First-principles data

A germanium substitutional on manganese (Ge_Mn) (6-fold site) in FeMn2S4 (space group Cm) (1 in 8) was studied in HSE12, where its net spin moment of the cell equals 3 μB and its largest spin moment on one atom equals 4.192 μB.
Within HISS, a bismuth substitutional on vanadium (Bi_V) (site 2 of 2) in Mo2V2S3Se5 (space group Pm) (1 in 4) (remark: doubtful) is found to have a net spin moment of the cell of 4 μB.
Within r2SCAN, a neutral chlorine vacancy (V_Cl) in matlockite-type CaFCl (48-atom cell) is found to have a net spin moment of the cell of 1 μB and a largest spin moment on one atom of 0.023 μB.
A chlorine substitutional on bromine (Cl_Br) (next to 1 Mn) in Rb2MnBr4 (space group I4/mmm) (1 in 16) was studied in r2SCAN+rVV10, where its net spin moment of the cell equals 0.000 μB and its largest spin moment on one atom equals 4.523 μB.
A neutral selenium antisite on the antimony site (Se_Sb) (site 2 of 4) in Bi2Sb4Se4Te5 (space group P1) (30-atom cell) was studied in B1WC (remark: doubtful), where its net spin moment of the cell equals 0.000 μB and its largest spin moment on one atom equals 0.000 μB.
A cesium substitutional on rubidium (Cs_Rb) in elpasolite Rb2NaCrF6 (1 in 6) was studied in r2SCAN+rVV10, where its net spin moment of the cell equals 9 μB and its largest spin moment on one atom equals 2.549 μB.
A neutral Na vacancy (site 2 of 2) in KNa2BiBr6 (space group R3) (30-atom cell) was studied in LDA, where its net spin moment of the cell equals 1 μB and its largest spin moment on one atom equals 0.071 μB.
Within LDA, a manganese substitutional on silicon (Mn_Si) (site 2 of 3) in orthorhombic BaSi2 (1 in 16) (remark: doubtful: the moment doesn't fit the electron count, so bands are partly filled on this k-mesh) is found to have a net spin moment of the cell of 4.642 μB and a largest spin moment on one atom of 3.434 μB.
Within vdW-DF-cx+U, a phosphorus substitutional on oxygen (P_O) in fluorite AmO2 (1 in 16) is found to have a net spin moment of the cell of 40.36 μB and a largest spin moment on one atom of 5.719 μB.
A phosphorus substitutional on oxygen (P_O) in CaOF (space group C2/m) (1 in 8) was studied in r2SCAN, where its net spin moment of the cell equals 1 μB and its largest spin moment on one atom equals 0.151 μB.
Mn substituting for Cu in stannite Cu2HgGeS4 (space group I-42m) (1 in 8) was studied in PBEsol (remark: doubtful: the moment doesn't fit the electron count, so bands are partly filled on this k-mesh), where its net spin moment of the cell equals 4.37 μB and its largest spin moment on one atom equals 3.725 μB.
Within PBEsol+SOC, C substituting for N (7-fold site) in Li4Sr3Si2N6 (space group C2/m) (1 in 18) is found to have a net spin moment of the cell of 1 μB, a largest spin moment on one atom of 0.299 μB and a largest orbital moment on one atom, in size of 0.001 μB.